Q: What does PBE0-D3(BJ)/SMD//B3LYP-D4 give for Si-O scission by HF with H₃PO₄ (aqueous, SiO₂ modeled as the cluster Si(OSiH₃)₂F-OSiH₃) (1 M pre-complexed etchant, +3 explicit H2O, associative route) (remark: this method missed its lab check; the change with temperature is unreliable)?
A: The log10 k (Eyring, per bond, k in s⁻¹, 80 °C, 1 M preassociated etchant) is 1.5 and the log10 k (Eyring, per bond, k in s⁻¹, 160 °C, 1 M preassociated etchant) is 1.5.

Q: What does DLPNO-CCSD(T)/CBS//B3LYP-D4 plus ωB97M-V/SMD solvation give for the aqueous cleavage of the Si-Si bond of SiH(NH2)2-SiH3 (a cluster model of silicon-rich nitride) by HF2⁻ (3 further explicit waters, etchant at 1 mol/L, associative path) (remark: this method missed its lab check; the change with temperature is unreliable; probably overstates the barrier, as another protonated group would leave first)?
A: The base-10 logarithm of the per-bond Eyring rate in s⁻¹ at 80 °C and an etchant concentration of 1 mol L⁻¹ is 2.9.

Task: estimate the PBE0-D3(BJ)/SMD//B3LYP-D4 result for hydrolytic Si–C scission aided by NH₃(aq) in the Si(OH)₃-CH₃ cluster representing a low-k SiCOH dielectric (3 additional explicit water molecules, 1 M etchant, associative mechanism) (remark: this method missed its lab check; the change with temperature is unreliable).
Answer: base-10 logarithm of the per-bond Eyring rate in s⁻¹ at 80 °C and an etchant concentration of 1 mol L⁻¹ -12.1

Q: What does LC-ωPBE-D3(BJ)/SMD//B3LYP-D4 give for water attack on a Si(CH₂SiH₃)F₂-CH₂SiH₃ cluster representing SiC or SiCO with Si–C bond rupture in aqueous medium (3 additional explicit water molecules, pure water, direct pathway without an adduct) (remark: this method missed its lab check; the change with temperature is unreliable)?
A: The common logarithm of the transition-state theory (TST) rate per bond per second in pure water at 80 °C is -13.7 and the common logarithm of the transition-state theory (TST) rate per bond per second in pure water at 160 °C is -10.5.

Task: estimate the PBE0-D3(BJ)/SMD//B3LYP-D4 result for the reaction in which two HF molecules split the Si–O bond of Si(OSiH₃)₂(CH₃)–OSiH₃ (a cluster model of a low-dielectric-constant organosilicate) in water (reactants plus 3 explicit H2O, preformed etchant complex conc. 1 M, direct non-adduct route) (remark: this method missed its lab check; the change with temperature is unreliable).
Answer: log10 k (Eyring, per bond, k in s⁻¹, 80 °C, 1 M preassociated etchant) -0.7

Task: estimate the LC-ωPBE-D3(BJ)/SMD//B3LYP-D4 result for Si–N bond rupture upon HF attack on the silicon nitride model compound Si(NHSiH₃)F₂-NHSiH₃ in aqueous media (3 additional explicit water molecules, 1 M etchant, associative mechanism) (remark: this method missed its lab check; the change with temperature is unreliable; ωB97M-V's Si-N barriers are far below those from measured etch rates).
Answer: base-10 logarithm of the per-bond Eyring rate in s⁻¹ at 80 °C and an etchant concentration of 1 mol L⁻¹ 5.0

Q: What does ωB97M-V/C-PCM//B3LYP-D4 give for the aqueous oxidation of the Si-Si bond of Si(OSiH3)(SiH3)(OH)-SiH3 (a cluster model of silicon with oxygen) by peracetic acid (reactants plus 3 explicit H2O, etchant conc. 1 M, multistep oxidative route) (remark: this method missed its lab check; the change with temperature is unreliable)?
A: The base-10 logarithm of the per-bond Eyring rate in s⁻¹ at 80 °C and an etchant concentration of 1 mol L⁻¹ is -2.0.

Task: estimate the r²SCAN-D4/SMD//B3LYP-D4 result for the aqueous cleavage of the Si-O bond of Si(OSi(OH)3)F2-OSi(OH)3 (a cluster model of SiO2) by H3PO4 (3 additional explicit water molecules, 1 M etchant, associative mechanism) (remark: this method missed its lab check; the change with temperature is unreliable).
Answer: base-10 logarithm of the per-bond Eyring rate in s⁻¹ at 80 °C and an etchant concentration of 1 mol L⁻¹ 5.7 and base-10 logarithm of the per-bond Eyring rate in s⁻¹ at 160 °C and an etchant concentration of 1 mol L⁻¹ 4.9

Task: estimate the LC-ωPBE-D3(BJ)/SMD//B3LYP-D4 result for the aqueous SiF₃-OSi(OH)₂F + HF reaction (Si–O cleavage, SiO₂ cluster model) (3 additional explicit water molecules, 1 M etchant, associative mechanism) (remark: this method missed its lab check; the change with temperature is unreliable).
Answer: base-10 logarithm of the per-bond Eyring rate in s⁻¹ at 80 °C and an etchant concentration of 1 mol L⁻¹ 7.7

Task: estimate the LC-ωPBE-D3(BJ)/SMD//B3LYP-D4 result for Si–N bond cleavage in Si(NH₂)₃-NHBH₂ (a cluster model of SiBN) by HF₂⁻ in aqueous solution (3 additional explicit water molecules, 1 M etchant, associative mechanism) (remark: this method missed its lab check; the change with temperature is unreliable; probably overstates the barrier, as another protonated group would leave first; a lower path may exist; ωB97M-V's Si-N barriers are far below those from measured etch rates).
Answer: base-10 logarithm of the per-bond Eyring rate in s⁻¹ at 80 °C and an etchant concentration of 1 mol L⁻¹ -1.1

Q: What does DLPNO-CCSD(T)/CBS//B3LYP-D4 plus ωB97M-V/SMD solvation give for Si-Si bond cleavage in Si(SiH₃)₂(OH)-SiH₃ (a cluster model of silicon) by F⁻ in aqueous solution (1 further explicit water, etchant at 1 mol/L, associative path) (remark: this method missed its lab check; the change with temperature is unreliable; B3LYP-D4 and ωB97M-V disagree, so the saddle may be misplaced; with so few waters the separated reactants lie too high, so the etchant seems too reactive)?
A: The base-10 logarithm of the per-bond Eyring rate in s⁻¹ at 80 °C and an etchant concentration of 1 mol L⁻¹ is 6.9.

Task: estimate the PBE0-D3(BJ)/SMD//B3LYP-D4 result for aqueous-phase Si–N bond cleavage by H2O, aided by H₃PO₄, in the SiO_xN_y model cluster Si(OSiH₃)₃-NHSiH₃ (3 additional explicit water molecules, 1 M etchant, associative mechanism) (remark: this method missed its lab check; the change with temperature is unreliable; ωB97M-V's Si-N barriers are far below those from measured etch rates).
Answer: base-10 logarithm of the per-bond Eyring rate in s⁻¹ at 80 °C and an etchant concentration of 1 mol L⁻¹ 1.1 and base-10 logarithm of the per-bond Eyring rate in s⁻¹ at 160 °C and an etchant concentration of 1 mol L⁻¹ 1.3